amorphous multicomponent oxide with In, Ga and Zn cations in a mole ratio of 2:1:2, In atom (neighbours O at 2.07, 2.10, 2.14, 2.16 and 2.24 Å; nearest metal In at 3.28 Å; 3.49 Å from the defect) at an O vacancy (charge +1; the missing O was bonded to 2 In, 1 Ga and 1 Zn; nearest metals Zn at 1.9 Å, In at 2.2 Å, Ga at 2.4 Å, In at 2.6 Å and Zn at 3.1 Å) | LAK on r²SCAN geometries (remark: not checked against measurements; a learned potential made the glass; it may ionize in a larger cell; the isotropic part lacks core polarization; this form is never the stable one in HSE06) | isotropic ¹¹⁵In hyperfine coupling 93.0 MHz | principal ¹¹⁵In hyperfine value (smallest in size) 91.0 MHz | principal ¹¹⁵In hyperfine value (middle in size) 92.0 MHz | principal ¹¹⁵In hyperfine value (largest in size) 94.0 MHz
TiBr4_ad → TiBr3_ad + Br_ad on Al-terminated γ-TiAl (110) | harmonic transition-state theory on RPBE//rev-vdW-DF2 | log10 of the forward rate constant in s⁻¹ (200 °C) 9.9 | log10 of the forward rate constant in s⁻¹ (300 °C) 10.5 | log10 of the forward rate constant in s⁻¹ (400 °C) 10.9 | log10 of the reaction probability per collision from the gas (300 °C) 0.0
methylated amorphous SiO2 (a model of SiOCH), with 2.8 Si-CH3 and 1.4 OH per nm², reaction O-[C5H15N2Si]* + Ru(EtCp)2 → O-Ru(EtCp)* + [C5H15N2Si]EtCp (Ru(EtCp)2 = bis(ethylcyclopentadienyl)ruthenium) at a full inhibitor layer of tris(dimethylamino)(methyl)silane (bound by SiMe(NMe2)3 + H* → SiC5H15N2* + C2H7N; 0.7 per nm²), 1.45 nm² cell, gas at 10 Pa | transition-state theory on HSE06-D3(BJ)//r²SCAN+rVV10 (remark: not checked against measurements; from a constrained structure, not a true saddle; one patch of a glass that a learned potential made; the final products' energy is unknown; the slab may have a lower form; with estimated vibrations) | log10 of the net rate per site in s⁻¹, ignoring competing reactions (150 °C) -45.6 | log10 of the net rate per site in s⁻¹, ignoring competing reactions (250 °C) -37.1 | log10 of the net rate per site in s⁻¹, ignoring competing reactions (350 °C) -31.3
amorphous Ga-Zn oxide (Ga:Zn = 1:5), O atom (neighbours Zn at 1.96 Å (which has 4 O), Zn at 1.98 Å (4 O), Zn at 1.98 Å (4 O), Zn at 2.07 Å (4 O); 2.46 Å from the defect) with the most spin in its sphere at interstitial H (charge 0; as H on metal; nearest metals Zn at 1.7 Å, Zn at 1.8 Å, Zn at 3.1 Å, Zn at 3.3 Å and Ga at 3.3 Å) | LAK on r²SCAN geometries (remark: a learned potential made the glass; the structure isn't a minimum in HSE06; this form is never the stable one in HSE06) | isotropic ¹⁷O hyperfine coupling -32.0 MHz | principal ¹⁷O hyperfine value (smallest in size) -5.0 MHz | principal ¹⁷O hyperfine value (middle in size) -5.0 MHz | principal ¹⁷O hyperfine value (largest in size) -85.0 MHz
2×1-reconstructed Si(100) with both atoms of each dimer terminated by one H apiece, tricarbonyl(2,3-dimethylbutadiene)ruthenium adsorbed, slab cell with a surface area of 1.18 nm² | r²SCAN+rVV10 (remark: not checked against measurements) | molecular adsorption energy (negative if bound) -0.55 eV
the gas-phase dissociative ionization e⁻ + GaMe2(hfac) → GaMe2 + hfac⁺ (rearranged) + 2 e⁻, hfac: hexafluoroacetylacetonato | r²SCAN-D4//ωB97X-D3(BJ) (remark: not checked against measurements) | thermochemical threshold energy at 0 K 14.91 eV
free-standing Hf0.5Zr0.5O2 slab (parent phase: tetragonal P42/nmc, orientation: (112), cation layers: 16), indexed with a = 3.6 Å, b = 3.6 Å, c = 5.2 Å, alternating Hf/Zr layers, no adsorbates | LDA on r²SCAN+rVV10 geometries (remark: not checked against measurements) | energy of the crystal that it was cut from relative to the bulk monoclinic (P21/c) phase 84.7 meV per cation
gas-phase DEA channel MnH(CO) + e⁻ → MnH⁻ + CO | CCSD(T)//ωB97X-D3(BJ) (remark: not checked against measurements; spin-contaminated) | thermochemical threshold energy at 0 K -0.32 eV
free pair of neutral lithium and molybdenum atoms, most stable electronic state found within the spin-unrestricted approach | scalar-relativistic r²SCAN | expectation value of S² (2.4 Å apart) 8.98
cubic ruthenium monosilicide (Pm-3m), freestanding 1.77-nm-thick (111)-oriented thin film, 21-atomic-layer slab, Si termination on both surfaces, 300 K, current ∥ [1-21] | PBEsol on rescaled r²SCAN geometries (remark: not checked against measurements) | ballistic conductance per width 10.1 G₀/nm | ballistic conductance per cross-sectional area 0.444 ×10¹⁵ S/m² | ratio to the bulk's ballistic conductance per area 0.977 | ratio to the bulk's conductivity (at the same constant relaxation time) 0.747
reaction GeH2F-GeH3 + OH⁻ (Ge-Ge cleavage, aqueous, Ge cluster model), 3 added explicit waters, c(etchant) = 1 mol/L, along the associative path | ωB97M-V/C-PCM//B3LYP-D4 (remark: this method missed its lab check; no saddle was found, so a constrained structure stands in for it; in ωB97M-V/SMD it lies below a neighboring minimum, so is no barrier from that side) | Gibbs energy of the first transition state relative to the separated reactants (Ge-O forms, 25 °C) 32.6 kJ/mol
otherwise hydrogen-covered (000-1) face of 4H-SiC with bilayer steps, reaction SiF4(g) → SiF3* + F* (dissociative adsorption; SiF3 goes to the C atom and F to the Si atom) at an atom of a step's edge and a top atom bonded to it (bare Si and bare C), lateral cell area of 2.62 nm² | r²SCAN+rVV10 (remark: not checked against measurements) | reaction energy (from the separated reactants to the product) -3.53 eV